Simulation summary

Q: What does DD-RSH-CAM give for interstitial Pd in ferroelectric strontium bismuth tantalate?
A: The shortest Pd–O bond length, q = +4 is 1.97 angstrom, the shortest Pd–O bond length, q = +2 is 1.98 angstrom, the shortest Pd–O bond length, q = +1 is 2.17 angstrom and the shortest Pd–O bond length, q = 0 is 2.18 angstrom.

Q: What does r²SCAN give for interstitial Pd in ferroelectric lithium niobate in R3c, no. 161 (remark: the guest may have taken a host atom's site; this charge state isn't settled)?
A: The shortest Pd–O bond length, q = +5 is 1.95 angstrom.